First-principles data

We ran detailed balance with unit sticking on rev-vdW-DF2 on BH2OC(CF3)(CHC(CF3)(O))(ads) on Ir(111) (remark: this method missed its lab check on binding energies; a bond is so stretched that an adsorbate may be little more than its pieces; some starts fell apart, so it may be short-lived) and found that its desorption rate constant at 200 °C, log10(k/s⁻¹) is -2.9, its desorption rate constant at 300 °C, log10(k/s⁻¹) is 0.9 and its desorption rate constant at 400 °C, log10(k/s⁻¹) is 3.6.

When tetrakis(tert-butoxo)hafnium adsorbed on a full inhibitor layer of acetic acid (bound by AcOH + NH2* → C2H3O2* + NH3; 4.3 per nm²) on a-Si3N4 with 4.3 NH2/nm² and 4.3 NH/nm² (1.16 nm² periodic slab model) is calculated with HSE06-D3(BJ)//r2SCAN+rVV10 (remark: not checked against measurements; crowded by its periodic images; one patch of a glass that a learned potential made; the slab has a lower form), the adsorption energy of the intact molecule, negative when bound is -0.95 eV.

When a single Mo adatom on Cu(100) with Si in a quarter of its top layer is calculated with transition-state theory on PBEsol with r2SCAN+rVV10's prefactor (remark: not checked against measurements; the adatom is metastable, as it's lower once it enters or rearranges the surface; functionals disagree on its spin; the added element's arrangement is assumed; the prefactor is assumed, and may be tenfold off; only a scale, as the barrier is under 3 kT), the exchange rate per path with a surface atom at 250 °C is 2.7e+11 s⁻¹ and the exchange rate per path with a surface atom at 400 °C is 4.8e+11 s⁻¹.

We ran B2GP-PLYP-D3(BJ)//ωB97X-D3(BJ) on dissociative electron capture by gaseous TaCl5(PH3) to form the TaCl5⁻ anion and neutral PH3 (remark: not checked against measurements) and found that its 0 K thermochemical limit for the reaction is -1.69 eV.

When aqueous germanium–germanium bond oxidation in the GeH(GeH3)(OH)–GeH3 cluster model of Ge with peracetic acid as the oxidant (reactants plus 3 explicit H2O, etchant conc. 1 M, multistep oxidative route) is calculated with LC-ωPBE-D3(BJ)/SMD//B3LYP-D4 (remark: this method missed its lab check; the change with temperature is unreliable; ωB97M-V's barriers for Ge and SiGe are far above those from measured etch rates), the log10 of the per-bond transition state theory rate in s⁻¹ at 80 °C in 1 M etchant is -8.0.

We ran HSE06 hybrid DFT on a Ga dangling bond (backed by three N) with added Cl near the interface of SiO2 on the polar faces of GaN (0.7 Å inside GaN from interface 1, SiO2/GaN on the (0001) Ga face) (remark: one site in one model; a metastable level; a lower structure may be missing; the passivant also bonds to other atoms; the passivant doesn't stay bonded at the defect; the defect moves or rebonds away from this site; this method missed its lab check) and found that its +2/+1 CTL relative to the GaN VBM is 0.28 eV.

We ran CCSD(T)//ωB97X-D3(BJ) on the polar dissociation of an isolated CHF=CF molecule to C2F2⁺ and H⁻ by electron impact (parent molecule: 1,2-difluorovinyl radical) (remark: not checked against measurements) and found that its 0 K thermochemical limit for the reaction is 13.10 eV.

We ran RPBE on the Σ61 (650)[001] symmetric tilt grain boundary in fcc Rh (remark: not checked against measurements; a lower structure may exist; may depend on the cell's size) and found that its W_sep is 3.52 J/m^2.